Computed values

Mo(110) surface with a 1/2 ML (2×1) oxygen overlayer in threefold sites, Cl atom (bonded to 3 Mo of the surface; one of 2 alike) of reacted Cl2 (split into 2 × Cl (on Mo)), surface coverage 0.89 nm⁻² / PBEsol ΔSCF on r2SCAN+rVV10 geometries (remark: other products may be lower) / core-level Cl 2p3/2 binding energy (from the Fermi level, calibrated to one measured line): 199.04 eV
amorphous SiO$_2$ with 4.1 OH groups/nm², Cl atom (bonded to Si; accepting an H bond from O; one of 2 alike) of intact adsorbed SiCl2, surface coverage 0.69 nm⁻² / HSE06 ΔSCF on r2SCAN+rVV10 geometries (remark: its lab check passed, but had no case like this; one small patch, and a learned potential made the glass; the surface is metastable, as it has a lower form; at best metastable, as a reacted form is lower) / core-level Cl 2p3/2 binding energy (from the vacuum level of the adsorbate-free surface, calibrated to one measured line): 204.80 eV
bare α-Al2O3(0001), Cl atom (bonded to Zr) of intact adsorbed ZrCl4, coverage 0.73 per nm² / PBEsol ΔSCF on r2SCAN+rVV10 geometries (remark: its lab check passed, but had no case like this) / core-level Cl 2p3/2 binding energy (from the vacuum level of the adsorbate-free surface, calibrated to one measured line): 203.36 eV
adsorbate-free Ru(0001), Cl atom (bonded to Al, and to Ru of the surface; one of 2 alike) of intact adsorbed AlCl3, surface coverage 0.99 nm⁻² / RPBE ΔSCF on r2SCAN+rVV10 geometries (remark: its lab check passed, but had no case like this; at best metastable, as a reacted form is lower) / core-level Cl 2p3/2 binding energy (from the Fermi level, calibrated to one measured line): 198.65 eV
β-Si$_3$N$_4$(0001) surface with 6.0 NH$_2$ and 6.0 NH groups per nm², Cl atom (bonded to Al; one of 3 alike) of intact adsorbed AlCl3, surface coverage 0.67 nm⁻² / r2SCAN ΔSCF on r2SCAN+rVV10 geometries (remark: its lab check passed, but had no case like this) / core-level Cl 2p3/2 binding energy (from the vacuum level of the adsorbate-free surface, calibrated to one measured line): 203.20 eV
bare CoSi2(111), ending in a Si-Co-Si trilayer, Cl atom (bonded to In) of intact adsorbed InCl3, coverage 0.91 per nm² / RPBE ΔSCF on r2SCAN+rVV10 geometries (remark: its lab check passed, but had no case like this; at best metastable, as a reacted form is lower; a charge-transfer final state, so the main line may lie higher) / core-level Cl 2p3/2 binding energy (from the Fermi level, calibrated to one measured line): 198.28 eV
monoclinic HfO$_2$($\bar{1}$11) hydroxylated to 2.3 bridged and 2.3 terminal OH groups/nm², Cl atom (bonded to Ti; one of 2 alike) of intact adsorbed TiCl4, surface coverage 0.76 nm⁻² / PBEsol ΔSCF on r2SCAN+rVV10 geometries (remark: its lab check passed, but had no case like this; a bond of the surface opens) / core-level Cl 2p3/2 binding energy (from the vacuum level of the adsorbate-free surface, calibrated to one measured line): 203.69 eV
F/Si(100)-(2×1) (1 ML, one F per dimer atom), Cl atom (bonded to Si of the surface) of reacted BCl3 (split into BCl2F (with F from the slab, with no bond to the surface) and Cl (on Si)), surface coverage 0.85 nm⁻² / PBEsol ΔSCF on r2SCAN+rVV10 geometries (remark: its lab check passed, but had no case like this; other products may be lower) / core-level Cl 2p3/2 binding energy (from the vacuum level of the adsorbate-free surface, calibrated to one measured line): 205.10 eV
bare RuAl(110), Cl atom (bonded to Ta, and to Ru of the surface; one of 4 alike) of intact adsorbed TaCl5, coverage 1.00 per nm² / RPBE ΔSCF on r2SCAN+rVV10 geometries (remark: its lab check passed, but had no case like this; at best metastable, as a reacted form is lower) / core-level Cl 2p3/2 binding energy (from the Fermi level, calibrated to one measured line): 198.81 eV
adsorbate-free Ir(111), Cl atom (bonded to 3 Ir of the surface) of the adsorbed product of the step HfCl4 → HfCl3* + Cl*, surface coverage 0.98 nm⁻² / PBEsol ΔSCF on r2SCAN+rVV10 geometries (remark: its lab check passed, but had no case like this; the product may have lower forms) / core-level Cl 2p3/2 binding energy (from the Fermi level, calibrated to one measured line): 198.88 eV
bare (010) surface of NiSi (space group Pnma, b < a and b < c), Cl atom (in Cl4Si2; bonded to Si; one of 2 alike) of reacted Si2Cl6 (split into Cl4Si2 (on Ni and Si) and 2 × Cl (on Si)), surface coverage 0.89 nm⁻² / RPBE ΔSCF on r2SCAN+rVV10 geometries (remark: its lab check passed, but had no case like this; the thin slab distorts; the surface is metastable, as it has a lower form; other products may be lower) / core-level Cl 2p3/2 binding energy (from the Fermi level, calibrated to one measured line): 198.92 eV
amorphous InGaZnO$_4$ with 6.9 OH groups/nm², Cl atom (bonded to Ga of the surface) of reacted Si2Cl6 (split into Cl5Si2 (on O) and Cl (on Ga)), surface coverage 0.86 nm⁻² / PBEsol ΔSCF on r2SCAN+rVV10 geometries (remark: its lab check passed, but had no case like this; one small patch, and a learned potential made the glass; the surface is metastable, as it has a lower form; other products may be lower) / core-level Cl 2p3/2 binding energy (from the vacuum level of the adsorbate-free surface, calibrated to one measured line): 203.48 eV
AlN(0001) with 0.75 F per top-layer Al atom, Cl atom (bonded to Al of the surface) of reacted SiCl4 (split into Cl3Si (on F) and Cl (on Al)), surface coverage 1.00 nm⁻² / HSE06 ΔSCF on r2SCAN+rVV10 geometries (remark: its lab check passed, but had no case like this; the slab has an unscreened polarization field; the slab's own field lowers the top's lines by roughly 0.55 eV against the substrate's; other products may be lower) / core-level Cl 2p3/2 binding energy (from the vacuum level of the adsorbate-free surface, calibrated to one measured line): 205.65 eV